bare Cu(111), surface Cu atom (bonded to 9 Cu, and to C of the adsorbate; 0.1 Å above the adsorbate-free surface's top heavy atom; one of 3 alike) beside the adsorbed product of the step CoCp(CO)2 → Co(C5H5)(CO)* + CO*, coverage 1.14 per nm²; r²SCAN+rVV10 (remark: not fully relaxed in its magnetic state; the product may have lower forms); shortest Cu–Cu bond 2.50 Å; longest Cu-Cu bond distance 2.59 Å; copper–carbon bond distance to the adsorbate 2.01 Å